Calculated properties

reaction Ru(acac)3* + O* → Ru(CH3C(O)CHC(CH2)O)(acac)2* + OH* on Ru(10-15) precovered with 5.9 O per nm², 1.69 nm² cell, acac: acetylacetonate
functional: RPBE//rev-vdW-DF2
remark: the layer rearranges into a higher form than its reference, and a lower one may exist; the search may have missed a lower arrangement of the layer; the clean surface's cell may differ in width
energy of the transition state less that on the clean surface, both relative to the gas: 3.10 eV

elementary step MoBr4* → MoBr3* + Br* on O-covered Mo(110) with 10.7 preadsorbed O atoms per nm², surface cell area 1.12 nm²
functional: RPBE//rev-vdW-DF2
remark: the layer has a lower arrangement that the search missed; the layer rearranges into a higher form than its reference, and a lower one may exist; the clean surface's value is doubtful
energy of the transition state less that on the clean surface, both relative to the gas: 3.66 eV